Computed values

1. gas-phase dissociative ionization e⁻ + MnCp(OH) → Mn(OH)⁺ + Cp + 2 e⁻: B2GP-PLYP-D3(BJ)//ωB97X-D3(BJ) (remark: not checked against measurements) thermochemical threshold energy at 0 K 10.75 eV
2. HfCl4/hydroxylated m-HfO2(-111), OH density 2.3 nm⁻² terminal and 2.3 nm⁻² bridging, coverage 0.76 per nm², reacted: split into HfCl3 (on Hf and O) and Cl (on Hf), 1 Hf-Cl bond opened: rev-vdW-DF2//r2SCAN+rVV10 (remark: not checked against measurements; other products may be lower) reactive adsorption energy from the gas (negative if exothermic) -2.60 eV
3. Mg-doped wurtzite ZnO with Mg on 16.7% of cation sites, (0001) layer, +1% biaxial strain, one quasi-random Zn40Mg8O48 structure, lowest polarization-inversion path found with no constraint on the path, 48 formula units: PBEsol (remark: not checked against measurements) switching barrier 53.6 meV per formula unit
4. amorphous InGaZnO4, H atom (neighbours Ga at 1.55 Å (which has 2 O); nearest O at 1.77 and 2.83 Å) at an O vacancy holding one H (charge 0; as H on metal; the missing O was bonded to 1 In, 1 Ga and 1 Zn; nearest metals Ga at 1.6 Å, In at 1.8 Å, Ga at 2.6 Å, Ga at 3.5 Å and Ga at 3.6 Å): r2SCAN (remark: a learned potential made the glass; the structure isn't a minimum in HSE06; this form is never the stable one in HSE06) net s spin on the atom (in its PAW sphere) 0.070 electrons
5. Si0.5Ge0.5(100)-(2×1), with one H on each dimer atom, after adsorbing 13.1 O per nm², 1.23 nm² cell: r2SCAN+rVV10 (remark: a rebuilt layer, which a real surface needn't reach; one random arrangement of the alloy) mean Bader charge before the modification (surface Ge bonded to 1 O of the added atoms) 0.14 e, mean Bader charge after the modification (surface Ge bonded to 1 O of the added atoms) 0.72 e, mean length of the intact back bonds to Ge, Si before the modification (surface Ge bonded to 1 O of the added atoms) 2.429 Å, mean length of the intact back bonds to Ge, Si after the modification (surface Ge bonded to 1 O of the added atoms) 2.420 Å
6. a rearranged form of amorphous Si3N4 with NH2 and NH, after adsorbing 0.9 HCl per nm², 1.16 nm² cell: r2SCAN+rVV10 (remark: a rebuilt layer, which a real surface needn't reach; one patch of a glass that a learned potential made) mean Bader charge (added Cl bonded to 1 Si) -0.81 e, mean Cl-Si bond length (added Cl bonded to 1 Si) 2.085 Å
7. polar orthorhombic (Pca21) Hf0.5Zr0.5O2 with Sc on 6.25% of the cation sites and compensating vacancies on 1.56% of the O sites, (001) film at 0% biaxial strain, one quasi-random Hf15Zr15Sc2O63 cell, uniform polarization reversal through the tetragonal structure: LDA (remark: not checked against measurements) switching barrier 44.4 meV per formula unit, energy of the reversed state relative to the start, with the dopants left in place 5.7 meV per formula unit, spontaneous polarization (half the charge switched along c) 52.6 μC/cm²
8. NH3 adsorbed on monolayer WSe2 (freestanding), molecular adsorbate, areal density 0.66 nm⁻²: RPBE-D3//r2SCAN+rVV10 (remark: not checked against measurements) adsorption energy (negative if bound) -0.15 eV